Calculated properties

Calculations on the reaction O-ZrCl3* + H2O + H2O → O-ZrCl2(OH)* + HCl + H2O (co-reactant's ligand exchange; following O-H* + ZrCl4 → O-ZrCl3* + HCl; the grafted Zr is bonded to one O and one OH of the surface) on silanol-terminated SiO2(101) in the α-cristobalite structure, αOH = 4.9 OH/nm² (single silanols only) (1.63 nm² cell) with HSE06-D3(BJ)//r2SCAN+rVV10 (remark: r2SCAN+rVV10 missed its lab check on barriers) yield a barrier height referenced to the adsorbed state of 1.30 eV, a saddle-point energy relative to the separated reactants of -0.46 eV, a reverse barrier from the adsorbed products of 0.20 eV and an overall barrier height, largest energy difference between any state and a later, higher one, counting desorption of 2.07 eV.

Calculations on the etch step (*Si)2(*SiH)SiF + HF(g) + H2O(g) → (*Si)2SiF2 + *SiH2 + H2O(g) (HF breaking the Si-Si dimer bond, with H2O as the proton's relay; biaxially strained by -2%) on Si(100)-(2×1):H with one H per dimer atom (1.14 nm² cell) with RPBE//r2SCAN+rVV10 (remark: r2SCAN+rVV10 missed its lab check on barriers) yield an E_act (adsorbed reactants → TS) of 1.50 eV, a relative TS energy (separated reactants = 0) of 1.19 eV and a reverse barrier from the adsorbed products of 2.02 eV.

With r2SCAN+rVV10, we obtain for the reaction Hf-O + CH3OH → Hf-OCH3 + H-O of one molecule with one Hf-O bond in amorphous HfO2 network (at one 2.17 Å bond picked as typical, with the attacked Hf bonded to 7 O, and the leaving O to 4 Hf at angles of 101°, 106° and 130° to the bond) (remark: barely checked against measurements; a learned potential made the glass; other bonds change too; probably about 0.2 eV too low, to judge by coupled cluster on molecules; the search is unsure in glasses with a metal; the attacked bond doesn't fully break; a higher saddle may lie on the way) an Ea (from the molecule's lowest state next to the bond) of 1.03 eV.

With r2SCAN+rVV10, we obtain for the reaction CoCp(CO)2 → Co(C5H5)(CO)* + CO (CoCp(CO)2 = dicarbonyl(cyclopentadienyl)cobalt) on Cu2O(100) with 5.6×10¹⁴ cm⁻² bridging OH (copper native oxide model) (1.43 nm² cell) (remark: this method missed its lab check on barriers; a structure isn't fully relaxed) a surface reaction barrier starting from the adsorbed state of 1.01 eV and an ETS − E(separated reactants) of 0.21 eV.

Calculations on the reaction SiHCl3(g) → SiHCl2* + Cl* (dissociative adsorption; the two halves go to the two atoms of one dimer) at whichever two nearby dimer atoms give the lowest path (bare Ge and bare Ge) on clean Si(001)-2×1, with its top two layers of Ge (2.36 nm² cell) with HSE06-D3(BJ)//r2SCAN+rVV10 (remark: r2SCAN+rVV10 missed its lab check on barriers) yield a barrier height referenced to the adsorbed state of 0.41 eV, a saddle-point energy relative to the separated reactants of -0.14 eV, a reverse barrier of 1.71 eV and an energetic span of the reaction path (largest rise from any state to a later one) of 0.41 eV.

Calculations on the reaction NH2* + Hhfac → hfac* + NH3 (Hhfac = hexafluoroacetylacetone (enol)) on amorphous Si3N4 with 4.3 NH2 and 4.3 NH per nm² (1.16 nm² cell) with r2SCAN+rVV10 (remark: this method missed its lab check on barriers; a lower path may exist; its edge-sharing tetrahedra may be unusually reactive; one patch of a glass that a learned potential made; the slab has a lower form) yield a surface reaction barrier starting from the adsorbed state of 0.77 eV and an ETS − E(separated reactants) of -0.09 eV.

Calculations on the reaction O-H* + Zr(NEtMe)4 → O-Zr(NEtMe)3* + HNEtMe (first ligand exchange) on hydroxylated α-Al2O3(0001), with 15.3 bridging OH per nm² (1.37 nm² cell) with RPBE//r2SCAN+rVV10 (remark: r2SCAN+rVV10 missed its lab check on barriers) yield a barrier height referenced to the adsorbed state of 0.40 eV, a saddle-point energy relative to the separated reactants of 2.03 eV and a reverse barrier from the adsorbed products of 0.04 eV.

With HSE06-D3(BJ)//r2SCAN+rVV10 with a CCSD(T) cluster correction, we obtain for the reaction NH2* → NH* + H* (decomposition of an adsorbed fragment; the group's H moves to a surface C atom that is two bonds from its site) at two neighbouring top atoms (C-NH2 and bare C) on otherwise H-covered 4H-SiC(000-1) (0.98 nm² cell) (remark: r2SCAN+rVV10 missed its lab check on barriers) an activation energy of 1.44 eV and a reverse barrier of 1.78 eV.